DFT results

With r2SCAN+U, we obtain for Ni4Ta2O9 in P-3c1, #165 a shortest Ta–O distance of 1.90 angstrom and a shortest Ni–O distance of 2.03 angstrom.
Calculations on TiV2S4 in C2/m, #12 with r²SCAN yield a shortest V–S distance of 2.40 angstrom and a shortest Ti–S distance of 2.41 angstrom.
Calculations on TiPdZn6 in P4/mmm, #123 with r²SCAN yield a shortest Pd–Zn distance of 2.66 angstrom, a shortest Zn–Zn distance of 2.66 angstrom and a shortest Ti–Zn distance of 2.70 angstrom.
With r²SCAN, we obtain for Nb15Mo in Cmmm, #65 a shortest Nb–Mo distance of 2.79 angstrom and a shortest Nb–Nb distance of 2.82 angstrom.